DFT results

- ruthenium (Ru) (Fm-3m), (100) equi-biaxial tensile straining with free Poisson relaxation perpendicular to the plane: DFT-r2SCAN (remark: run without spin, though a magnetic state lies lower at the highest stress; past the first instability in r2SCAN) minimum phonon frequency over q-points commensurate with a small supercell at a biaxial strain of 6% (excluding acoustic modes at Γ, imaginary given as negative) -1.51 THz, minimum phonon frequency over q-points commensurate with a small supercell at a biaxial strain of 10% (excluding acoustic modes at Γ, imaginary given as negative) -4.35 THz
- BAs (F-43m), in tension along [221], other stresses relaxed: DFT-r2SCAN frequency of the softest non-translational phonon mode in a small supercell under 15% tensile strain (negative values denote imaginary modes) 4.17 THz
- tungsten (W) (Pm-3n), A15 phase, under uniaxial tensile stress along [100]: DFT-r2SCAN frequency of the softest non-translational phonon mode in a small supercell under 10% tensile strain (negative values denote imaginary modes) 1.63 THz, frequency of the softest non-translational phonon mode in a small supercell under 12.5% tensile strain (negative values denote imaginary modes) 0.84 THz